compound  symmetry  system  method  remark  pairing energy (Sc$_{Hf}$[-] + W$_{Hf}$[4-] → (Sc$_{Hf}$-W$_{Hf}$)[5-], positive = bound) [eV]
HfZrO$_4$  Pc, no. 7  tungsten–scandium defect pair (W$_{Hf}$–Sc$_{Hf}$), atomically ordered alloy  HSE06  some electrons of Sc_Hf–W_Hf(-5) may be the host's own; some electrons of W_Hf(-4) may be the host's own  -0.43